| formula | space group | system | functional | result |
|---|---|---|---|---|
| CaAl2Te4 | - | (100) film, about 12 Å thick (on the ordered crystal's own axes), with Se for the outermost Te | LDA | electron affinity 4.0 eV |
| Hf1 Se8 Sn2 Zr1 | P-3m1, No. 164 | iodine at the selenium position (site 2 of 4), 1/24 substitution | r2SCAN+D3(BJ) | a 3.809 angstrom; unit cell dimension c 25.15 angstrom; ⟨d⟩ from the doped site to its 3 NNs 3.052 angstrom; relative change in mean atomic volume 2.026 % |
| AuGaS2 | R-3m | (11-20) surface, 7.2 Å film | r2SCAN | surface energy σ 0.2 J/m² |
| Zr2AuAg | I4/mmm | (100) surface, 4.2 Å film | r2SCAN+SOC | calculated band gap E_g 0.0 eV |